Calculated properties

crystal & system & functional & remark & d$_{min}$(N-Mo) at the N solute [angstrom] & d$_{min}$(N-Cu) at the N solute [angstrom] & net atomic charge of the N solute (Bader) [e] & V$_{Voronoi}$ of the N solute [Å^3] \\
\hline
N segregated to the coincidence interface between Cu(111) and Mo(110) & most stable site, one solute atom per 1.11 nm², matched at 10:8 surface cells, rotated by 5.3°, Mo strained by 0.3% and -1.7% & r2SCAN & an idealized interface, with no sites tried inside the Mo & 1.96 & 2.53 & -1.47 & 9.6 \\